Computed values

According to r2SCAN, a neutral Cd vacancy (site 2 of 2) in Cd4HgTe5 in I-4m2 (30-atom cell) has an average outward breathing displacement of the defect's nearest neighbours of -0.242 Å and a maximum host-atom displacement Δr_max of 0.255 Å.
At the r2SCAN level, a V_Ti⁰ center in TiPd5Sb in P4/mmm (28-atom supercell) shows an average outward breathing displacement of the defect's nearest neighbours of 0.003 Å and a maximum host-atom displacement Δr_max of 0.028 Å.
At the r2SCAN level, a V_Pd⁰ center (site 1 of 4) in Pd7In3 in C2/m (30-atom supercell) shows an average outward breathing displacement of the defect's nearest neighbours of -0.037 Å and a maximum host-atom displacement Δr_max of 0.206 Å.
According to r2SCAN, a V_Al⁰ center (4-fold site) in NbCo2Al3 in P4/mmm (24-atom supercell) has an average outward breathing displacement of the defect's nearest neighbours of -0.015 Å and a maximum host-atom displacement Δr_max of 0.051 Å.
At the PBEsol level, a Ge_Sn⁰ center (next to 2 Ge and 2 Si) in SnGe4Si in Cm (36-atom supercell) shows an average outward breathing displacement of the defect's nearest neighbours of -0.127 Å and a maximum host-atom displacement Δr_max of 0.131 Å.
According to PBEsol, a neutral Zn-on-Ca antisite in Ca2Ir4ZnGa3 in P-4m2 (30-atom cell) has an average outward breathing displacement of the defect's nearest neighbours of -0.046 Å and a maximum host-atom displacement Δr_max of 0.871 Å.
According to r2SCAN, a N_P⁰ center in Ga3NP2 in I-4m2 (30-atom supercell) has an average outward breathing displacement of the defect's nearest neighbours of -0.278 Å and a maximum host-atom displacement Δr_max of 0.322 Å.
According to r2SCAN, a Hf_Ir⁰ center in Ca2HfIr3 in P63/mmc (36-atom supercell) has an average outward breathing displacement of the defect's nearest neighbours of 0.044 Å and a maximum host-atom displacement Δr_max of 0.226 Å.